First-principles data

MgZn$_{4}$Se$_{5}$ (Imm2) by DFT (r2SCAN) -> total magnetic moment per atom 0.00 Bohr magnetons per atom
InAl11O17 (P63/mmc), (0001) surface by DFT (r2SCAN) -> surface energy per unit area 1.09 J m⁻²
ScSiSb (P4/nmm) by DFT (r2SCAN) -> total magnetic moment per atom 0.00 Bohr magnetons per atom
Ac2Si2S7 (P21/c) by DFT (r2SCAN) -> V/N 24.2 Å3/atom
GaB26As27 (F-43m) by DFT (r2SCAN) -> total magnetic moment per atom 0.00 Bohr magnetons per atom
Ca$_{2}$U$_{3}$O$_{4}$Cl$_{14}$ (P$\bar{1}$) by r2SCAN+rVV10 -> calculated direct band gap 1.84 eV
BiScO4 (I41/a) by DFT (r2SCAN) -> calculated bandgap energy 1.26 eV
ScVTe$_{2}$ (P$\bar{3}$m1) by r2SCAN+rVV10 -> max. atomic moment 2.47 μ_B, saturation magnetic polarisation J$_{s}$ 0.30 T, unsigned degree of spin polarisation at E$_{F}$ 32 %, ferromagnetic stabilization energy relative to the lowest competing magnetic order 19 meV per magnetic atom
SiAs$_{2}$O$_{5}$ (Cmc2$_{1}$), (130) surface by DFT (r2SCAN) -> surface energy per unit area 0.04 J m⁻²
YAgO$_{2}$ (R$\bar{3}$m) by DFT (r2SCAN) -> energy of the next band above the CBM at the same k-point, relative to the CBM 3.33 eV, closest approach in energy of the top valence band to the next lower band around the VBM 0.53 eV, hole effective mass in the lightest direction 1.34 m_e, m$_{h}$* along the heaviest direction 2.52 m_e, absolute VBM offset between spin channels 0.00 eV, vertical energy spacing from the valence band edge to the next band below 0.63 eV
half-Heusler YAuSn by hybrid DFT (HSE06) -> calculated bandgap energy 0.19 eV
KBa$_{4}$GeSe$_{4}$ (P$\bar{4}$2m) by DFT (r2SCAN) -> shear modulus 14 GPa, Young's modulus E 36 GPa